Simulation summary

Within r²SCAN+rVV10, C₁₄H₁₀O₅ (C2/c, #15) is found to have a number of electrons in occupied 2p states per C atom of 2.7, an occupied C 2p band center relative to the valence band maximum of -4.95 eV, a number of electrons in occupied 1s states per H atom of 0.6, an occupied H 1s band center relative to the valence band maximum of -6.03 eV, a number of electrons in occupied 2p states per O atom of 4.6 and an occupied O 2p band center relative to the valence band maximum of -4.36 eV.

Within r²SCAN, Mg₅In₄Ga (P4/mmm, #123) is found to have a number of electrons in occupied 5s states per In atom of 1.4, a band center ε_5s − E_F of occupied In states of -5.46 eV, a number of electrons in occupied 5p states per In atom of 2.8, a band center ε_5p − E_F of occupied In states of -3.05 eV, a number of electrons in occupied 4s states per Ga atom of 1.6 and a band center ε_4s − E_F of occupied Ga states of -5.92 eV.

Within r²SCAN, Ba6PtAu2P (R3) is found to have a number of electrons in occupied 5p states per Ba atom of 6.0, a band center ε_5p − E_F of occupied Ba states of -14.20 eV, a number of electrons in occupied 5d states per Pt atom of 9.6, a band center ε_5d − E_F of occupied Pt states of -2.80 eV, a number of electrons in occupied 5d states per Au atom of 9.9 and a band center ε_5d − E_F of occupied Au states of -4.67 eV.

Within r²SCAN, Ti₃PdZn₂ (P4mm, #99) is found to have a number of electrons in occupied 3d states per Ti atom of 3.0, a band center ε_3d − E_F of occupied Ti states of -1.45 eV, a number of electrons in occupied 4d states per Pd atom of 9.3, a band center ε_4d − E_F of occupied Pd states of -3.84 eV, a number of electrons in occupied 3d states per Zn atom of 9.9 and a band center ε_3d − E_F of occupied Zn states of -7.37 eV.